DFT results

crystal, space group, method, calculated Eg [eV], expt.
hafnium germanate, I4₁/amd, r2SCAN meta-GGA, 5.06, -
tri-α-PbO2-type zinc tantalate, -, HSE06 hybrid DFT, 4.75, band gap 4.36 eV